{"formula": "orthorhombic Pb2ZrTiO6 (lead zirconate titanate 50/50)", "sg": "Amm2, #38", "case": "(010) surface plane, 12.0 Å film", "xc": "DFT-LDA", "calculated E_gap [eV]": 2.26}
{"formula": "rhombohedral TlSbPF", "sg": "R3m, #160", "case": "As(Sb), 1 in 7", "xc": "GGA-PBE", "cell length a [Å]": 3.792, "lattice constant c [Å]": 24.71, "avg. dopant–NN distance (3 neighbors) [Å]": 2.427, "volume change per atom [%]": -0.724}
{"formula": "B2 MoW", "sg": "Pm-3m, #221", "case": "(110) surface plane, 6.7 Å film", "xc": "GGA-PBEsol", "remark": "doubtful: the k-mesh, or the interpolation on it, may be too coarse", "electronic density of states near the Fermi level (within about 0.2 eV) [states/eV per atom]": 0.836}
{"formula": "Na2BaMgPNO8", "sg": "P3", "xc": "HSE", "calculated E_gap [eV]": 6.38}
{"formula": "rhombohedral Ti2NiMgO6", "sg": "R3, #146", "case": "V(Mg)^{0}, 40-atom cell", "xc": "GGA-PBEsol", "mean radial displacement of the defect's first coordination shell (positive outward) [Å]": 0.112, "largest host-atom relaxation distance [Å]": 0.203}
{"formula": "rhombohedral GaInSe2", "sg": "R3m, #160", "case": "two-dimensional (2D) nanosheet, 2 layers", "xc": "PBE+D3", "remark": "doubtful", "electron affinity χ [eV]": 4.38}
{"formula": "WSeTe", "case": "two-dimensional (2D) nanosheet, under +1.2% of biaxial strain in its plane", "xc": "GGA-PBEsol", "remark": "doubtful", "electron affinity χ [eV]": 4.02}
{"formula": "monoclinic Ga2PAs", "sg": "Cm, #8", "case": "V(As)^{0} (site 2 of 2), 32-atom cell, from the pure elements", "xc": "PBEsol+D3(BJ)", "remark": "doubtful: it includes the strain energy of another functional's geometry", "E_form [eV]": 3.45}
{"formula": "monoclinic BiSb3Se2Te4", "sg": "Cm, #8", "case": "Te(i)^{0}, 30-atom cell, from the pure elements", "xc": "PBE+D3(BJ)", "E_form [eV]": 2.02}
{"formula": "PdTe2 (palladium ditelluride)", "case": "(10-10)-oriented slab, about 11 Å thick, with S for the outermost Te", "xc": "WC", "electronic density of states near the Fermi level (within about 0.2 eV) [states/eV per atom]": 0.417}
{"formula": "orthorhombic HfZrO4 (hafnium zirconate)", "sg": "Cmmm, #65", "case": "(100) surface plane, 10.3 Å film", "xc": "DFT-LDA", "remark": "doubtful: it includes the strain energy of another functional's geometry", "surface formation energy [J m-2]": 1.37}
{"formula": "TiPt3SSe7", "sg": "Pm", "case": "neutral Se vacancy (site 6 of 7), 24-atom cell, from the pure elements", "xc": "PBE+D3(BJ)", "E_form [eV]": 1.96}